We ran r²SCAN+rVV10 on the reaction Ru(tmm)(CO)3 → Ru(tmm)(CO)2* + CO (Ru(tmm)(CO)3 = tricarbonyl(trimethylenemethane)ruthenium) at a full inhibitor layer of acetic acid (bound by AcOH + OH* → C2H3O2* + H2O; 3.4 per nm²), less one molecule per cell, on amorphous SiO<sub>2</sub> with 4.1 OH/nm² (supercell area of 1.45 nm²) (remark: one patch of a glass that a learned potential made; the slab has a lower form) and found that its reacting Ru-O distance at the transition state is 3.43 Å and its reacting Ru-C distance at the transition state is 2.95 Å.

We ran r²SCAN+rVV10 on the reaction [C2H5O]* + Ru(dmbd)(CO)3 → [C2H5O]Ru(dmbd)(CO)2* + CO (Ru(dmbd)(CO)3 = tricarbonyl(2,3-dimethylbutadiene)ruthenium) at a full inhibitor layer of ethanol (bound by EtOH → C2H5O* + ½ H2; 5.7 per nm²) on clean (0001) facet of Ru (supercell area of 1.57 nm²) (remark: a spectator ligand has slipped on or left its metal; an unconfirmed saddle) and found that its reacting Ru-O distance at the transition state is 2.15 Å and its reacting Ru-C distance at the transition state is 2.86 Å.